Simulation summary

crystal; space group; case; functional; remark; result
MoCl5(ads) → MoCl4(ads) + Cl(ads) on Mo(110) at an O precoverage of 10.7 nm⁻²; -; A = 1.12 nm²; RPBE//rev-vdW-DF2; "the layer rearranges into a higher form than its reference, and a lower one may exist; it may split as it lands; the layer has a lower arrangement that the search missed; further bonds break past the saddle"; forward activation barrier from the adsorbed reactant 0.65 eV
an isolated pair of neutral Si and Y atoms; -; lowest electronic state found, the interaction energy over the bare nuclei's repulsion; scalar-relativistic r2SCAN; not checked against measurements; "screening function φ(0.2 Å) 0.259; screening function φ(0.25 Å) 0.199; screening function φ(0.3 Å) 0.156; screening function φ(0.35 Å) 0.125; screening function φ(0.4 Å) 0.103; screening function φ(0.45 Å) 0.0853"
gas-phase reaction TiEt4 + H2S → TiEt3(SH) + C2H6; -; -; CCSD(T)//PBE0-D3(BJ); "not checked against measurements; the barrier from the reactants' complex may be much higher"; Δ‡H (one step, 298 K, from separated reactants) 25.3 kJ mol⁻¹
crystalline In2O3; Ia-3; etch reaction 1/2 In2O3(s) + 3 HCOOH(g) → In(HCOO)3(g) + 1.5 H2O(g); HSE06-D3(BJ)//r2SCAN+rVV10; only r2SCAN+rVV10 has a lab check's verdict; energy of the overall reaction per atom removed 0.42 eV
oxygen vacancy near the Al2O3/GaN(0001) interface; -; N-face (000-1) GaN/a-Al2O3 interface 2, site 1.1 Å into the Al2O3, bonded to 3 Al; TASK; "one site in one model; the glass itself may hold the carrier; the defect moves or rebonds away from this site; the same calculation in HSE06 missed its lab check"; thermodynamic charge-state transition energy (+1/0) from the valence band top of GaN 0.64 eV
boron nitride; F-43m, no. 216; (110) APB with an in-plane rigid-body translation, after a lateral shift from the ideal structure; LDA on r2SCAN geometries; not checked against measurements; planar fault energy 3130 mJ/m²
gas-phase reaction CH3NC(CH3)NCO → CH3NC(CH3)N + CO; -; -; rev-vdW-DF2//PBE0-D3(BJ); "not checked against measurements; a species has a lower, rearranged form"; reaction enthalpy ΔrH at T = 298 K 343.2 kJ mol⁻¹
interstitial H in a non-crystalline In-Ga-Zn mixed oxide (In:Ga:Zn = 4:1:1 by moles of metal); -; total charge -1, r(H–In)₁ = 1.82 Å, r(H–In)₂ = 2.12 Å, r(H···O) = 2.43 Å to the nearest O; DFT-r2SCAN; "a learned potential made the glass; this method's wavenumbers just missed their lab check"; "highest harmonic vibrational frequency of H 1403 cm^-1; Bader charge of H -0.38 e"
neutral loss of CI3 from rearranged gaseous CFI3⁺ yielding F⁺; -; -; ωB97M-V//ωB97X-D3(BJ); not checked against measurements; D(0 K) 12.50 eV
one Mo atom on free-standing pristine monolayer 1H-MoS2, at 4% biaxial tension; -; -; r2SCAN+rVV10; "not checked against measurements; may not be converged; a trap on the path costs more to leave; assumes that the spin changes freely"; Eb for penetration through the sheet, from the landing site 0.25 eV
a-HfO2/a-InGaZnO4 interface with a nearby oxygen vacancy; -; mixed Ga/Hf/Zn coordination (1/2/1), 0.8 Å inside a-HfO2 from interface 1; DFT-HSE06; "one site in one model; a nearby site is lower; a lower state of another sort isn't counted; includes a wider rearrangement of the stack; not converged with the cell's size; a lower structure may be missing; this method missed its lab check"; effective correlation energy U (negative for negative-U behavior), charge state +1 -1.29 eV
am-HfO2 with a surface OH concentration of 6.7 per nm²; -; "surface Hf atom (bonded to 6 O, and to Cl of the adsorbate; 1.4 Å below the adsorbate-free surface's top heavy atom) beside reacted HCl (split into Cl (on Hf) and H (on O)), adsorption density 0.84 nm⁻²"; r2SCAN ΔSCF on r2SCAN+rVV10 geometries; "its lab check passed, but had no case like this; one small patch, and a learned potential made the glass; its calibration, in a metal, may not carry over; other products may be lower; less sure for a transition metal in a compound"; hafnium 4f7/2 ionisation energy referred to the adsorbate-free surface's vacuum level after calibration against a single measured line 21.53 eV